Task: estimate the r2SCAN meta-GGA result for O9 Y2 Zr3 (space group P-1) (remark: without LO-TO splitting).
Answer: highest zone-center phonon frequency 776 cm⁻¹

Q: What does a learned potential, at 300 K with vibrations, on a structure that the potential relaxed and DFT didn't give for Ag1 Cs1 Se1 (space group Cmcm)?
A: The volume at 300 K with vibrations by a learned potential is 35.46 Å³ per atom.